DFT results

According to r²SCAN+U, Cr7O24V5 (No. 1) has a volume of 9.8 Å³ per atom.
According to r²SCAN+D4, Br3I5Nb2 (No. 1) has a magnetic moment of 0.00 μB per atom.
According to DFT-r2SCAN, Sr(N3)2 (I41/amd) has a magnetic moment of 0.00 μB per atom.
At the r²SCAN+U level, NaFe(SO4)2 (C2/m) shows a largest atomic moment of 4.03 μB, a magnetisation of 0.00 T and a lead of parallel spins over the best other order of -5 meV per magnetic atom.
At the r²SCAN+rVV10 level, AgKO2 (No. 14) shows a calculated band gap of 0.78 eV.
At the DFT-r2SCAN level, TiMnAl (Amm2) shows a formation energy of -0.30 eV per atom.
At the PBE+U level, Ac2MgVO6 (Pmna) shows a formation energy of -3.23 eV per atom.
According to r²SCAN+U, CoF4Na (No. 14) has a largest atomic moment of 3.08 μB, a magnetisation of 0.00 T and a lead of parallel spins over the best other order of -46 meV per magnetic atom.